Computed values

Formula & Case & Theory & Remark & Result \\
\hline
amorphous Al$_2$O$_3$ surface with an OH density of 7.2 nm⁻² & reaction Mo(MeCp)(CO)2(NO) → Mo(MeCp)(CO)(NO)* + CO (Mo(MeCp)(CO)2(NO) = dicarbonyl(methylcyclopentadienyl)(nitrosyl)molybdenum) at a full inhibitor layer of bis(dimethylamino)dimethylsilane (bound by SiMe2(NMe2)2 + H* → SiC4H12N* + C2H7N; 1.8 per nm²), lateral cell area: 1.11 nm² & r2SCAN+rVV10 & an unconfirmed saddle; one patch of a glass that a learned potential made; the slab has a lower form & reacting Mo-O distance at the transition state 2.24 Å; reacting Mo-C distance at the transition state 2.56 Å \\
amorphous SiO2 with 4.1 OH per nm² & reaction MoOF4 → MoOF3* + F* at a full inhibitor layer of (dimethylamino)trimethylsilane (bound by SiMe3(NMe2) + H* → SiC3H9* + C2H7N; 2.8 per nm²), less one molecule per cell,, 1.45 nm² cell & r2SCAN+rVV10 & an unconfirmed saddle; one patch of a glass that a learned potential made; the slab has a lower form & reacting Mo-O distance at the transition state 2.15 Å; reacting F-Si distance at the transition state 1.93 Å; reacting Mo-F distance at the transition state 2.04 Å; reacting O-Si distance at the transition state 1.77 Å \\